crystal, case, theory, remark, result
"θ_O = 0.5 ML on Mo(110), threefold hollow sites, (2×1)", "band of the symmetric Mo-N stretch of NH bonded to two Mo and N (mixed with the skeletal bend at NH bonded to two Mo and N; one mode per cell) at the reacting site after the step N2H4 → NHNH2* + H* (N2H4 dissociates at a bond to H), 1.1 nm² supercell", rev-vdW-DF2, not checked against measurements; the product may have lower forms, IR intensity per cell from the dynamic dipole normal to the surface 0.8 km/mol
Si(110) slab with H atoms on the remaining surface sites, "band of the bend of SiH bonded to three Si (the higher in wavenumber of 2 such; one mode per cell) beside the reacting site before the step SiH3CH3(g) → SiH2CH3* + H* (at two bonded surface atoms (bare Si and bare Si)), 1.3 nm² supercell", DFT-PBEsol, "not checked against measurements; rough, from few k-points", "infrared band strength per cell, summed over the two in-plane axes 480 km/mol"
(101) surface of α-cristobalite SiO₂ with 4.9 Q³ silanols/nm², "band of the antisymmetric deformation of CH3 bonded to Si (6 modes per cell) at the reacting site before the step O-SiMe3* + SiH(NMe2)3 → O-SiH(NMe2)2* + SiMe3(NMe2) (earlier: SiMe3(NMe2) binds at O-H and loses NMe2 as HNMe2), 1.6 nm² supercell", DFT-PBEsol, not checked against measurements, IR intensity per cell from the dynamic dipole normal to the surface 10 km/mol
β-Si3N4(10-10) with 4.5 NH2 and 4.5 NH per nm², "band of the symmetric N-H stretch of weakly hydrogen-bonded NH2 bonded to Si (one mode per cell) at the reacting site after the step N-H* + HfCl4 → N-HfCl3* + HCl, 1.3 nm² cell", DFT-PBEsol, "not checked against measurements; the product may have lower forms; rough, from few k-points", "infrared band strength per cell, summed over the two in-plane axes 100 km/mol"
hydroxylated (1̄11)-oriented monoclinic HfO₂ surface with 2.3 × 10¹⁴ terminal and 2.3 × 10¹⁴ bridging OH per cm², "band of the symmetric stretch of H bonded to Hf and Si (mixed with the antisymmetric stretch of H bonded to Hf and Si; 2 modes per cell) at the reacting site after the step O-H* + SiH3(NSi2H6) → O-SiH3* + disilazane, 1.3 nm² supercell", r²SCAN+rVV10, not checked against measurements; the product may have lower forms, IR intensity per cell from the dynamic dipole normal to the surface 100 km/mol
"SH/H-terminated Ge(100)-(2×1) (one of each per dimer, all SH on the same side of the dimer row)", "band of the bend of SH bonded to Ge and Hf (the higher in wavenumber of 2 such; one mode per cell) at the reacting site after the step S-H* + HfCl4 → S-HfCl3* + HCl, 1.3 nm² supercell", DFT-PBEsol, "not checked against measurements; the product may have lower forms; rough, from few k-points", "infrared band strength per cell, summed over the two in-plane axes 25 km/mol"
amorphous InGaZnO₄ surface with 6.9 OH groups per nm², "band of the bend of OH bonded to Ga and In (the lower in wavenumber of 2 such; one mode per cell) at the reacting site before the step O-H* + Si2Cl6 → O-Si(SiCl3)Cl2* + HCl (SiCl3 = trichlorosilyl), 1.2 nm² supercell", rev-vdW-DF2, "not checked against measurements; one small patch, and a learned potential made the glass; less sure, as it couples to atoms that were held", IR intensity per cell from the dynamic dipole normal to the surface 15 km/mol
hydroxyl-terminated α-Al₂O₃(0001) (15.3 μ-OH/nm²), "band of the Al-O stretch of OH bonded to two Al and Ru (one mode per cell) at the reacting site after the step O-H* + RuCp2 → O-Ru(C5H5)* + CpH, 1.4 nm² supercell", DFT-PBEsol, "not checked against measurements; the product may have lower forms; less sure, as it couples to atoms that were held", IR intensity per cell from the dynamic dipole normal to the surface 54 km/mol
bare Cu(111), "band of the C-H stretch of CH bonded to two C (4 modes per cell) at the reacting site after the step aniline → NHPh* + H* (aniline dissociates at a bond to H), 0.9 nm² cell", rev-vdW-DF2, not checked against measurements; the product may have lower forms, IR intensity per cell from the dynamic dipole normal to the surface 2.3 km/mol
clean Ru(0001), "band of the C-O stretch of O bonded to C and Cu (one mode per cell) at the reacting site after the step Cu(acac)2 → Cu(acac)* + acac*, 1.0 nm² supercell", r²SCAN+rVV10, not checked against measurements; the product may have lower forms, IR intensity per cell from the dynamic dipole normal to the surface 7.3 km/mol